Calculated properties

HSE06 predicts that the (In_Zn + Cl_Se) complex in zinc-blende ZnSe (in its lowest form at each charge) (remark: the pair may not be bound; not checked against measurements) has a minimum eigenvalue of the elastic dipole tensor P(q = +2), electron chemical potential at the VBM (positive for a defect that expands the host) of 8.4 eV, an intermediate principal value of the force dipole tensor (elastic dipole, positive for dilation of the crystal) in the +2 charge state, EF at the valence band top of 9.3 eV and a largest eigenvalue of the defect force-dipole tensor at charge +2, with the Fermi level at the valence band edge (positive when the defect expands the lattice) of 9.3 eV.

binary-encounter-Bethe (BEB) theory on G0W0 levels//ωB97X-D3(BJ) gives gaseous SiCl(NH3) (name: amminechlorosilicon) (remark: this method missed its lab check) a total electron ionization (EI) cross-section maximum of 11.6 Å².

r2SCAN predicts that a Zn atom (bonded to 3 O and 1 H; to 4 O without the defect; 1.68 Å from the defect) at interstitial H (charge -1; as H on metal; nearest metals Zn at 1.6 Å, Zn at 1.7 Å, Zn at 2.7 Å, In at 2.9 Å and Zn at 3.2 Å) in amorphous In-Zn oxide (In:Zn = 1:3) (remark: not checked against measurements; a learned potential made the glass; usually not the lowest form at this charge; includes a lasting rearrangement of the glass; without the cell's charged background, about 0.2 eV higher per unit of positive charge; with the core hole its sign may differ) has a Zn 1s binding energy shift in the initial-state approximation, relative to the Zn mean in the pristine film of 0.79 eV and a ΔEB(Zn 1s, initial state) with respect to the same site in the defect-free cell of 0.26 eV.

PBE0-D3(BJ)/SMD//B3LYP-D4 predicts that the aqueous cleavage of the Zr-N bond of ZrF3-NH2 (a cluster model of the oxidised surface of a nitride of Zr) by F⁻ (3 further explicit waters, etchant at 1 mol/L, a path on which the metal first binds the new group) (remark: this method missed its lab check; the metal has fewer neighbors than in many solids, so may react far more easily than its film; the metal may hold too few waters; ωB97M-V's barriers on metals are below measured ones) has an activation free energy at 25 °C (largest rise from the reactants or any earlier minimum) of 51.3 kJ/mol and a log10 of the pseudo-first-order Eyring rate constant per bond in s⁻¹ at 25 °C and 1 mol/L etchant of 3.8.

r²SCAN ΔSCF on r²SCAN+rVV10 geometries predicts that a C atom (bonded to H, 2 C and O) of intact adsorbed iPrOH on Ta(110) (clean surface) (coverage 0.81 per nm²) (remark: not checked against measurements; at best metastable, as a reacted form is lower) has a core-level C 1s binding-energy shift (relative to C bonded to H, O and 2 C in gaseous iPrOH, after adding the adsorbate-free surface's work function) of -0.69 eV, an initial-state part of the C 1s shift (relative to C bonded to H, O and 2 C in gaseous iPrOH, after adding the adsorbate-free surface's work function) of 2.11 eV and a final-state (screening) part of the C 1s shift (relative to C bonded to H, O and 2 C in gaseous iPrOH, after adding the adsorbate-free surface's work function) of -2.80 eV.

r²SCAN on r²SCAN+rVV10 geometries gives a substrate-free ultrathin film of anatase-type TiO2 (parent space group I41/amd, (101) orientation, 6 cation layers) (2×1 cell, bare, doped with 2 In for Ti and 1 O vacancy per 39 Å² cell, dopants in the outermost cation layer) (remark: the same calculation in r2SCAN+rVV10 missed its lab check) a segregation energy per In atom from the film center, negative if favored of -0.219 eV per In.

r²SCAN ΔSCF on r²SCAN+rVV10 geometries predicts that a C atom (in C6H13O3V; bonded to O and 2 C) of the adsorbed product of the step O-VO(OiPr)2* + H → O-VO(OiPr)(OCMe2)* + H2 (earlier: VO(OiPr)3 binds at O-H and loses OiPr as iPrOH) on low-cristobalite SiO2 (101) facet terminated by single silanols at 4.9/nm² (coverage 0.61 per nm²) (remark: its lab check passed, but had no case like this; the product may have lower forms; less sure, as electrons probably drifted into a level that the hole pulls down) has a C 1s binding energy (referenced to the vacuum level of the adsorbate-free surface, calibrated to one measured line) of 292.45 eV.

PBE0-D3(BJ)/SMD//B3LYP-D4 gives the aqueous cleavage of the Si-O bond of Si(OH)3-OAl(OH)3⁻ (a cluster model of a silicate of Al) by acid hydrolysis with H3O⁺ (3 further explicit waters, etchant at 1 mol/L, an alternative to the lowest path found, associative path) (remark: this method missed its lab check; the metal has fewer neighbors than in many solids, so may react far more easily than its film; the metal may hold too few waters; forms with a further bridge, which can be much lower, were left out) an activation free energy at 25 °C (largest rise from the reactants or any earlier minimum) of 85.8 kJ/mol.

HSE06 on r²SCAN geometries gives the B knock-on in boron nitride (BN) (#216) (bonded to 4 N, 184-atom cell at 0 K, kicked about 3° off [100], 53° from pointing at a bonded neighbour, on a line that passes 0.2 Å from the B atom 3.6 Å ahead, one trajectory after a recoil of 35.7 eV) (remark: not checked against measurements) a maximum potential energy along the trajectory relative to the perfect crystal of 27.68 eV.

r²SCAN+rVV10 predicts that the reaction Si-O + NH3 → Si-NH2 + H-O of one molecule with one Si-O bond in a-HfSiO4 (lowest found in a search over such bonds) (remark: this method missed its lab check on reaction energies; a learned potential made the glass; the search is unsure in glasses with a metal) has a reaction energy ΔE referenced to the isolated molecule and the bare glass, negative if favorable of -0.66 eV.

r2SCAN gives the (N_O + Mg_Hf) complex in o-hafnium oxide (#29) (charge +3, at a 3-fold site of O, C1 symmetry, local vibrational mode: the 3rd highest of 3) (remark: its lab check passed, but had no case like this) a harmonic ¹⁴N → ¹⁵N isotope shift for the defect N atom of -4.9 1/cm.

r²SCAN+rVV10 gives C2H4 on clean Ni(111) (coverage 1.20 per nm², intact) a minimum C-Ni distance between adsorbate C and surface Ni of 1.96 Å, a maximum change in C–C bond length upon adsorption of 0.116 Å and a maximum change in C–H bond length upon adsorption of 0.033 Å.

r2SCAN predicts that tin dioxide (SnO2) (#136) (rutile-type structure, in tension along [110], other stresses relaxed) (remark: past the first instability in r2SCAN) has a length of the most stretched Sn–O bond at 10% tensile strain of 2.306 Å, a length of the most stretched Sn–O bond at 12.5% tensile strain of 2.384 Å, a length of the most stretched Sn–O bond at 15% tensile strain of 2.467 Å, a length of the most stretched Sn–O bond at 17.5% tensile strain of 2.556 Å and a length of the most stretched Sn–O bond at 20% tensile strain of 2.644 Å.

optB88-vdW//rev-vdW-DF2 predicts that the loss of one O atom from adsorbed CHCCHCCHO to the Rh(100) surface, leaving CHCCHCCH* and O* (remark: the same calculation in rev-vdW-DF2 missed its lab check) has a forward activation barrier from the adsorbed reactant of 1.09 eV.

ωB97M-V//ωB97X-D3(BJ) gives the gas-phase dissociation ScEt2(OH)⁻ (rearranged) → ScEt(OH) + C2H5⁻ (remark: not checked against measurements) a fragmentation energy at 0 K of 3.32 eV.

PW6B95-D3(BJ)//ωB97X-D3(BJ) gives the product complex of the gas-phase ligand exchange Ru(C2H5)Cp(CO)2 + BCl3 → RuCpCl(CO)2 + BCl2CH2CH3 (singlet) (remark: not checked against measurements) a ΔH(298 K) relative to separated reactants of -63.2 kJ/mol.

binary-encounter-Bethe (BEB) theory on Hartree-Fock orbitals with an ωB97M-V threshold gives gaseous NbF5(NHMe2) (name: (dimethylamine)pentafluoroniobium) (remark: not checked against measurements) a total electron-impact ionization cross section at 100 eV of 14.6 Å², a total electron-impact ionization cross section at 200 eV of 13.1 Å², a total electron-impact ionization cross section at 500 eV of 8.50 Å² and a total electron-impact ionization cross section at 1000 eV of 5.37 Å².

PBEsol predicts that rhenium at the coincidence-lattice interface of copper (111) with the tantalum-terminated (0001) face of WC-type TaN (one solute atom per 0.66 nm², matched at 4:3 surface cells, rotated by 30°, TaN strained by -0.6% and -0.6%) (remark: the same calculation in r2SCAN missed its lab check; an idealized interface, with no sites tried inside the TaN; the conductor would break within itself first) has a ΔW_sep per solute atom (Rice-Wang), solute on the Cu fracture surface, negative for embrittlement of 1.37 eV.

optB88-vdW//rev-vdW-DF2 gives the elementary step Al(N(CH3)2)2* + ZrCl4* → Al(N(CH3)2)2Cl* + ZrCl3* over the Al-terminated D023 ZrAl3(110) slab (remark: the same calculation in rev-vdW-DF2 missed its lab check) a barrier height from the separately adsorbed reactants of 0.67 eV.

r²SCAN on HSE06 geometries predicts that the (V_O + Nb_Zr) complex in baddeleyite (zirconia) (charge +2, spin 1/2, on the O site with 3 Zr at a mean 2.09 Å, about C1 symmetry, nucleus: O with 3 Zr at 2.07 to 2.11 Å, 3.64 Å from the atom with the most spin) (remark: in a test radical the isotropic part was over 25% off the all-electron value) has a ¹⁷O isotropic hyperfine coupling constant of -6.00 MHz and an anisotropic part b of the ¹⁷O hyperfine interaction (A∥ = a_iso + 2b) of -1.61 MHz.

r²SCAN on HSE06 geometries gives Ta on Si's site in zinc-blende SiGe (F-43m) (an ordered alloy, charge -1, spin 1, about Td symmetry, nucleus: Ta with 4 Ge at 2.52 Å, part of the defect and with the most spin) a net spin within the atom's Voronoi cell of 1.332 electrons.

r²SCAN+rVV10 gives the ligand transfer F* + AlCl(CH3)2 → CH3* + AlFCl(CH3), which hands CH3 to a top Mg atom (originally bonded to 5 F; already with 1 CH3 in place of as many F) on MgF2(110) (1.58 nm² cell) a zero-point energy correction to the pre-reaction adsorption energy of 0.03 eV.

r2SCAN gives an ordered alloy with Se substituting for 1 of 8 As atoms in gallium arsenide (GaAs) (#216) (neutral Ga8As7Se cell of symmetry F-43m, in tension along [111], other stresses relaxed) a true stress in tension at 13.2% strain of 9.98 GPa, a true stress in tension at 13.8% strain of 10.1 GPa, a true stress in tension at 14.4% strain of 9.78 GPa and a true stress in tension at 15% strain of 9.41 GPa.

r²SCAN with a full core hole predicts that an O atom (neighbours Ga at 1.82 Å (which has 4 O), In at 2.05 Å (5 O), In at 2.15 Å (6 O); 1.91 Å from the defect) at an O vacancy (charge +2; the missing O was bonded to 2 In, 1 Ga and 1 Zn; nearest metals In at 2.3 Å, In at 2.6 Å, Zn at 2.7 Å, Ga at 2.7 Å and In at 3.4 Å) in a-InGaZnO (In:Ga:Zn = 2:3:1) (1 eV broadening, energy scale calibrated to ZnO's measured peak) (remark: not checked against measurements; a learned potential made the glass) has a peak absorption cross section at the oxygen K edge (1st peak out of 5) of 0.98 Mb, an O K-edge absorption cross section at the 2nd of 5 peaks of 0.96 Mb, an O K-edge XANES intensity at the top of peak 3 of 5 (as a cross section) of 0.58 Mb, an O K-edge XAS peak cross-section (peak 4 of 5) of 0.57 Mb and an O K-edge XAS peak cross-section (peak 5 of 5) of 0.45 Mb.

PBEsol ΔSCF on r²SCAN geometries gives the (Si_B + Si_As) complex in c-boron arsenide (charge 0, atom: Si with 1 Si at 2.24 Å and 3 As at 2.28 Å, part of the defect) (remark: such values missed their lab check; one k-point can split like atoms by about 0.3 eV; the frozen core may make Si's shifts 10 to 20% too large) a Si 2p XPS chemical shift vs. Si on the B site (q = +1) of -0.92 eV.

PBEsol on HSE06 geometries predicts that Mo on In's site next to Si on In's site in bixbyite In2O3 (Ia-3) (charge +2, spin 1, on the In site with 6 O at a mean 2.19 Å and the In site with 6 O at a mean 2.19 Å, about C1 symmetry, nucleus: In with 6 O at 2.16 to 2.33 Å, 3.41 Å from the atom with the most spin) has a quadrupolar coupling constant CQ of ¹¹⁵In of 169 MHz and a net spin within the atom's Voronoi cell of 0.013 electrons.

PBEsol gives the band of the antisymmetric N-H stretch of NH2 bonded to Si (one mode per cell) at the reacting site after the step N-H* + HfBr4 → N-HfBr3* + HBr on β-Si3N4(0001) (NH2: 6.0 nm⁻², NH: 6.0 nm⁻²) (1.5 nm² cell) (remark: the product may have lower forms) a mean bond distance of the stretching bonds of 1.022 Å.

r2SCAN predicts that an O atom (bonded to 4 In; 3.27 Å from the defect) at two interstitial H from a split H2 (charge 0; as one H on metal and a hydroxyl; the metals nearest to either H are In at 1.8 Å, Ga at 2.6 Å, In at 2.7 Å, In at 2.7 Å and In at 2.8 Å) in amorphous oxide of In and Ga in the atomic ratio 2:1 (remark: such values missed their lab check; a learned potential made the glass) has a NQCC C_Q for ¹⁷O of 3.09 MHz and a quadrupole asymmetry parameter η of 0.36.

RPBE predicts that a single Co adatom on bare WC(0001), ending in W (remark: the same calculation in r2SCAN+rVV10 missed its lab check on barriers) has a minimum activation energy for surface diffusion by hopping of 0.407 eV.

r2SCAN predicts that an O atom (bonded to 1 In and 3 Zn; 2.73 Å from the defect) at an O vacancy with one H 4.2 Å away (charge -1; as H on metal; the missing O was bonded to 1 Ga and 3 Zn; the metals nearest to the vacant site are Zn at 1.4 Å, Zn at 1.4 Å, Zn at 1.6 Å, Zn at 3.4 Å and Zn at 3.4 Å) in a-InGaZnO (In:Ga:Zn = 1:3:6) (remark: such values missed their lab check; a learned potential made the glass; metals trap two of the electrons, and in HSE06 such forms are almost never as stable as charge +1) has a NQCC C_Q for ¹⁷O of 2.40 MHz and a quadrupole asymmetry parameter η of 0.36.

rev-vdW-DF2 predicts that an ordered monolayer of the amine C8H19N (R-NH2 → RNH2*, R = octyl) on clean ZrN(100) surface (4.77 molecules per nm², 1 per cell) (remark: not checked against measurements) has a grafting energy per molecule from the vapour onto the ungrafted surface (favourable when negative) of -1.51 eV, a reaction energy per unit area relative to the uncoated surface and gas-phase molecules (negative = favorable) of -7.2 eV/nm² and a φ (uncoated substrate) of 2.73 eV.

ωB97X-D3(BJ) predicts that the gas-phase protolysis Ni(acac)2 + HN(CH3)2 → Ni(N(CH3)2)(acac) + Hacac (Hacac: acetylacetone (enol), acac: acetylacetonate) (remark: a ground state's spin is unsure) has a S(products) − S(reactants) at 298 K and 1 bar of 16.2 J/(mol K) and a zero-point vibrational energy contribution to the heat of reaction of -2.3 kJ/mol.